{"formula": "originally pristine wurtzite-type ZnO(10-10) surface carrying 8.9 H adatoms per nm²", "case": "1.34 nm^2 surface supercell", "xc": "HSE06//r²SCAN+rVV10", "valence band maximum of the slab relative to vacuum [eV]": -7.39, "conduction band edge position of the slab vs. vacuum [eV]": -4.70}
{"formula": "reaction Ti(Cp)* + H* → Ti* + CpH* on N/Ti-terminated TiN(100)", "xc": "RPBE//rev-vdW-DF2", "remark": "this method puts whole depositions too far uphill", "ΔE of reaction with adsorbates at infinite separation [eV]": 2.54}
{"formula": "single gas-phase pair of neutral Ru and Au atoms", "case": "lab energies for Au on stationary Ru, classical scattering off the repulsive wall of the lowest electronic state found", "xc": "scalar-relativistic r²SCAN", "remark": "not checked against measurements", "elastic stopping cross section at 295 eV [eV Å²]": 688, "elastic stopping cross section at 885 eV [eV Å²]": 1360, "elastic stopping cross section at 2949 eV [eV Å²]": 2700, "elastic stopping cross section at 8846 eV [eV Å²]": 4580}
{"formula": "bixbyite In2O3", "sg": "Ia-3", "case": "Ga on In's site next to interstitial H, in its lowest form at each charge", "xc": "r2SCAN", "remark": "not checked against measurements", "relaxation volume ΔV_rel of the +1 charge state, Fermi energy at the valence band edge [Å^3]": -4.1, "relaxation volume at charge +1, Fermi level at the bottom of the conduction band [Å^3]": 1.3, "biaxial strain coefficient of the defect formation energy ((001) plane, tensile positive), lowest value over all orientations, charge state +1, Fermi energy at the valence-band edge [meV/%]": 22, "largest (most positive) strain derivative of the formation energy among defect orientations, (001) biaxial tension, charge state +1, Fermi level at the valence band maximum [meV/%]": 67, "strain sensitivity of the defect formation energy under [110] uniaxial tensile stress, signed minimum over orientations (q = +1, Fermi level at VBM) [meV/%]": -2, "max. dE_f/dε over orientations (uniaxial stress ∥ [110], tensile ε > 0, q = +1, E_F = E_VBM) [meV/%]": 40}
{"formula": "bare CoSi2(111), ending in a Si-Co-Si trilayer", "case": "surface Co atom (bonded to 7 Si, and to C of the adsorbate; 0.3 Å below the adsorbate-free surface's top heavy atom) beside reacted Co(CO)3(NO) (split into C2CoNO3 (on Co and Si) and CO (on Co)), coverage 0.91 per nm²", "xc": "r²SCAN on r²SCAN+rVV10 geometries", "remark": "other products may be lower", "ground-state partial charge on Co from Bader analysis [e]": -0.63, "Q_Bader of Co (final state, incl. core-hole charge) [e]": -0.45}
{"formula": "bcc W(100) with one adsorbed W atom per cell", "case": "slab cell with in-plane area A = 161 Å^2", "xc": "LAK + Boltzmann transport", "remark": "the same calculation in r2SCAN missed its lab check; the bare face reconstructs in this cell", "surface diffuseness 1 − p (0 = fully specular)": 0.677, "(ρ − ρ_bulk)·d per surface of a thick film [μΩ cm nm]": 15.53, "σ_diff per defect [Å²]": 50.6, "excess ρ·t over the clean surface for a normalized defect density of 1 nm⁻² [μΩ cm nm]": 11.60}
{"formula": "CuAu-ordered AlGaAs2", "sg": "P-4m2", "case": "titanium substituting for aluminum (TiAl), ordered alloy, chemical potentials referenced to the elemental phases", "xc": "r²SCAN with HSE06 band edges", "remark": "not checked against measurements", "formation energy (E_F = E_g/2) [eV]": 0.79, "defect charge state q (E_F at midgap) [e]": 0.00}
{"formula": "B3 aluminum arsenide", "case": "iridium substituting for aluminum (IrAl)", "xc": "DD-RSH-CAM", "remark": "a charge may not be stable", "maximum stable charge state [e]": 2, "lowest stable net charge [e]": -2}
{"formula": "LuRh4B4", "sg": "P42/nmc", "case": "r2SCAN structure", "xc": "HSE06 + Boltzmann transport with a constant relaxation time", "remark": "the same calculation in r2SCAN missed its lab check on Hall coefficients for a constant mean free path", "weak-field ordinary Hall coefficient at 295 K with the magnetic field along the a axis [×10⁻¹⁰ m³/C]": -1.09, "R_H (ordinary, B → 0, B ∥ c, T = 295 K, negative if electron-like) [×10⁻¹⁰ m³/C]": -2.96, "direction-averaged ordinary low-field Hall coefficient R_H at 295 K (negative for electrons) [×10⁻¹⁰ m³/C]": -1.72}
{"formula": "reaction Ti(CH3CH(CH3)O)3(CH3C(CH3)O)* → Ti(CH3CH(CH3)O)3* + CH3C(CH3)O* on Al-terminated γ-TiAl(110)", "xc": "harmonic transition-state theory on optB88-vdW//rev-vdW-DF2", "remark": "the same calculation in rev-vdW-DF2 missed its lab check on barriers; the barrier may be too low, as DFT didn't follow the whole path", "log10 k_fwd (s⁻¹) at 200 °C": 2.1, "log10 k_fwd (s⁻¹) at 300 °C": 4.1, "log10 k_fwd (s⁻¹) at 400 °C": 5.5, "log10 of the reverse reaction rate per site in s⁻¹ at unit coverages and 300 °C": 2.9}
{"formula": "H abstraction from H2O* by Me-amd* yielding OH* and HMe-amd* on the (111) surface of iridium", "case": "HMe-amd: N,N'-dimethylacetamidine, Me-amd: N,N'-dimethylacetamidinate", "xc": "RPBE//rev-vdW-DF2", "remark": "the top lies below the separated reactants or products", "E_act vs. separately adsorbed reactants [eV]": 0.81}
{"formula": "aqueous cleavage of the Si-Si bond of Si(SiH3)(PH2)(OH)-SiH3 (a cluster model of silicon with phosphorus) by F⁻", "case": "3 extra explicit H2O, [etchant] = 1 M, associative alternative to the lowest pathway found", "xc": "LC-ωPBE-D3(BJ)/SMD//B3LYP-D4", "remark": "this method missed its lab check", "Δ‡G at 25 °C (greatest increase from the reactants or any preceding local minimum) [kJ/mol]": 91.4}
{"formula": "bare Co(0001) substrate", "case": "ordered monolayer of the carboxylic acid C7H6O2 (R-COOH → RCOO* + ½ H2, R = phenyl), coverage 3.81 molecules nm⁻², 2 per surface cell", "xc": "r²SCAN+rVV10 on rev-vdW-DF2 geometries", "remark": "not checked against measurements; uncertain by about 0.2 μB", "FM slab spin moment difference, coated minus uncoated [μB per molecule]": 0.4}
{"formula": "beta-gallium oxide", "case": "carbon interstitial (C(i)), q = +4, point group Cs", "xc": "RPBE at r²SCAN's lattice", "remark": "further local modes may be missing", "average C–O bond length over 3 bonds to the defect C [Å]": 1.304}
{"formula": "the reaction SiOCH(CH3)2* → CH3CH(CH3)O* + Si* on Si-terminated C49-TiSi2(021) (axes a < c < b)", "xc": "harmonic transition-state theory on r²SCAN+rVV10//rev-vdW-DF2", "remark": "the same calculation in rev-vdW-DF2 missed its lab check on barriers", "log10 k_fwd (s⁻¹) at 200 °C": 1.9, "log10 k_fwd (s⁻¹) at 300 °C": 3.8, "log10 k_fwd (s⁻¹) at 400 °C": 5.1, "log10 of the reverse reaction rate per site in s⁻¹ at unit coverages and 300 °C": 1.4}
{"formula": "adsorbate-free Cu(111)", "case": "surface Cu atom (bonded to 9 Cu, and to Al of the adsorbate; 0.1 Å below the adsorbate-free surface's top heavy atom) beside intact adsorbed AlCl3, adsorbate coverage of 1.14 per nm²", "xc": "RPBE ΔSCF on r²SCAN+rVV10 geometries", "remark": "its lab check passed, but had no case like this", "Cu 2p3/2 XPS peak position on a Fermi-referenced binding-energy scale calibrated with one measured line [eV]": 932.96, "copper 2p3/2 core-electron binding energy shift (ΔCEBE) from the same level in the substrate [eV]": 0.15}